When Bi incorporated on the Ni sublattice in tetragonal Ni₂HfSi₂ in I4/mmm, No. 139 (1 in 10) is calculated with DFT-r2SCAN, the cell length a is 3.772 Å, the unit-cell parameter c is 9.894 Å, the ⟨d⟩ from the doped site to its 4 NNs is 2.600 Å and the per-atom volume change ΔV/V0 is 5.516 %.
We ran DFT-r2SCAN on Ge substituting for Ru in Ru2B3 in P63/mmc (1 in 16) and found that its cell length a is 2.916 Å, its unit-cell parameter c is 12.79 Å, its ⟨d⟩ from the doped site to its 7 NNs is 2.247 Å and its per-atom volume change ΔV/V0 is 0.673 %.
When Bi substituting for Pt in PtTe2 in P-3m1 (1 in 9) is calculated with DFT-r2SCAN, the cell length a is 4.070 Å, the unit-cell parameter c is 5.688 Å, the ⟨d⟩ from the doped site to its 6 NNs is 3.000 Å and the per-atom volume change ΔV/V0 is 4.024 %.
We ran DFT-r2SCAN on cubic RhIr₆Ti in Fm-3m, No. 225 and found that its cell length a is 7.684 Å.
When orthorhombic SnGaAg₁₄ in Amm2, No. 38 is calculated with DFT-r2SCAN, the cell length a is 9.435 Å, the lattice parameter b is 5.861 Å and the unit-cell parameter c is 10.21 Å.
When tetragonal InCoSc₂ in P4/mmm, No. 123 is calculated with DFT-r2SCAN, the cell length a is 3.289 Å, the unit-cell parameter c is 7.087 Å, the density is 5.710 g/cm3, the average distance from each atom to its closest neighbor is 2.849 Å and the shortest interatomic distance d_min is 2.766 Å.
We ran DFT-r2SCAN on Cd substituting for In in Cu2TlInS4 in I-4 (1 in 4) and found that its cell length a is 5.557 Å, its unit-cell parameter c is 11.23 Å, its ⟨d⟩ from the doped site to its 4 NNs is 2.538 Å and its per-atom volume change ΔV/V0 is -0.289 %.
We ran DFT-PBEsol on N incorporated on the O sublattice (next to 1 Si) in tetragonal SnGeSi₂O₈ in P-4, No. 81 (1 in 16) and found that its cell length a is 5.064 Å, its unit-cell parameter c is 7.788 Å, its mean nearest-neighbor distance dNN of the dopant site is 1.729 Å and its per-atom volume change ΔV/V0 is 0.653 %.
We ran DFT-PBEsol on Cd substituting for Ga (site 3 of 3) in InGa5P6 in Pmm2 (1 in 10) and found that its cell length a is 3.912 Å, its lattice parameter b is 11.82 Å, its unit-cell parameter c is 5.508 Å, its ⟨d⟩ from the doped site to its 4 NNs is 2.492 Å and its per-atom volume change ΔV/V0 is 1.686 %.
We ran DFT-r2SCAN on Pd substituting for Al in B2 IrAl in Pm-3m (1 in 16) and found that its cell length a is 3.000 Å, its ⟨d⟩ from the doped site to its 8 NNs is 2.666 Å and its per-atom volume change ΔV/V0 is 0.681 %.
We ran DFT-r2SCAN on Se substituting for Po in Rb3PoH in R-3m (1 in 7) and found that its cell length a is 7.989 Å, its unit-cell parameter c is 9.787 Å, its ⟨d⟩ from the doped site to its 12 NNs is 3.908 Å and its per-atom volume change ΔV/V0 is -1.957 %.
We ran DFT-r2SCAN on Ge substituting for As (next to 4 Ga) in InGa2AsSb2 in Pm (1 in 4) and found that its cell length a is 7.483 Å, its lattice parameter b is 4.312 Å, its unit-cell parameter c is 10.66 Å, its ⟨d⟩ from the doped site to its 4 NNs is 2.478 Å and its per-atom volume change ΔV/V0 is -0.267 %.
We ran DFT-PBEsol on LiVF6 in C2/m and found that its cell length a is 9.219 Å, its lattice parameter b is 5.383 Å, its unit-cell parameter c is 5.323 Å and its cell angle beta (conventional cell) is 125.3 °.
When orthorhombic Mo₃V₂Ta₃ in Immm, No. 71 is calculated with DFT-r2SCAN, the cell length a is 3.180 Å, the lattice parameter b is 4.533 Å, the unit-cell parameter c is 17.63 Å, the density is 12.19 g/cm3, the average distance from each atom to its closest neighbor is 2.650 Å and the shortest interatomic distance d_min is 2.546 Å.
We ran DFT-r2SCAN on TiV4Cr in C2/m and found that its cell length a is 4.260 Å, its lattice parameter b is 4.122 Å and its unit-cell parameter c is 9.246 Å.
We ran DFT-r2SCAN on B substituting for Ge (site 3 of 3) in SnGe6Si in I-4 (1 in 24) and found that its cell length a is 5.689 Å, its unit-cell parameter c is 11.39 Å, its ⟨d⟩ from the doped site to its 4 NNs is 2.135 Å and its per-atom volume change ΔV/V0 is -3.134 %.
When Pd incorporated on the Cu sublattice in L12 CuAu₃ (1 in 8) is calculated with DFT-r2SCAN, the cell length a is 4.019 Å, the ⟨d⟩ from the doped site to its 12 NNs is 2.871 Å and the per-atom volume change ΔV/V0 is 0.550 %.
We ran DFT-r2SCAN on Ga incorporated on the Sb sublattice in cubic La₃Sb in Pm-3m, No. 221 (1 in 8) and found that its cell length a is 4.996 Å, its ⟨d⟩ from the doped site to its 12 NNs is 3.479 Å and its per-atom volume change ΔV/V0 is -0.362 %.
When HfZrCN in P3m1 is calculated with DFT-r2SCAN, the cell length a is 3.269 Å and the unit-cell parameter c is 16.01 Å.
We ran DFT-r2SCAN on orthorhombic SnHgCu₂Se₄ in Amm2, No. 38 and found that its cell length a is 4.211 Å, its lattice parameter b is 8.229 Å, its unit-cell parameter c is 11.50 Å, its density is 6.354 g/cm3, its average distance from each atom to its closest neighbor is 2.453 Å and its average distance from Sn to its 4 nearest neighbors is 2.650 Å. Measurements on SnHgCu2Se4 (tetragonal, I-42m) find a density of 6.514 g/cm³ (calculated from X-ray lattice parameters).
When Y4HfZrO10 in P-1 is calculated with DFT-r2SCAN, the cell length a is 5.500 Å, the lattice parameter b is 6.493 Å and the unit-cell parameter c is 7.647 Å.
We ran DFT-r2SCAN on W substituting for Zr in ZrS in I41md (1 in 18) and found that its cell length a is 3.435 Å, its unit-cell parameter c is 11.96 Å, its ⟨d⟩ from the doped site to its 6 NNs is 2.576 Å and its per-atom volume change ΔV/V0 is -1.355 %.
We ran rVV10 on Ti incorporated on the Hf sublattice (site 1 of 2) in monoclinic VZrHf₂Se₈ in P2/m, No. 10 (1 in 4) and found that its cell length a is 6.433 Å, its lattice parameter b is 3.709 Å, its unit-cell parameter c is 12.25 Å, its ⟨d⟩ from the doped site to its 6 NNs is 2.635 Å and its per-atom volume change ΔV/V0 is -1.045 %.
When Mo substituting for Zr (16-fold site) in Zr2CoGa in P21/m (1 in 16) is calculated with DFT-PBEsol, the cell length a is 5.444 Å, the lattice parameter b is 4.078 Å, the unit-cell parameter c is 6.637 Å, the ⟨d⟩ from the doped site to its 2 NNs is 2.446 Å and the per-atom volume change ΔV/V0 is -3.123 %.